{"formula": "VPd", "sg": "P4/mmm", "xc": "PBEsol+DMFT", "max. long-lived d moment (PM state) [μ_B]": 0.586, "largest instantaneous d-shell magnetic moment [μ_B]": 2.076, "m*/m_band": 1.525}
{"formula": "SSeZn2", "sg": "P3m1, trigonal", "case": "at 4 GPa", "xc": "PET-MAD-S 1.6+D3(BJ) (machine-learned potential)", "volume per atom [A^3/atom]": 20}
{"formula": "L1₂-ordered AgPt3", "case": "+1.6% uniaxial strain along [001], other dimensions held", "xc": "DFT-HSE06", "computed bandgap energy [eV]": 0.0}
{"formula": "F6InLiRb2", "sg": "Fm-3m, cubic", "xc": "B1WC", "volume per atom [A^3/atom]": 15}